crystal  space group  method  volume [Å3/atom]
Nb2Ta7Te  P21/c  r²SCAN  20
NaLi5Mo2Te3Se4  P312  r2SCAN+rVV10  22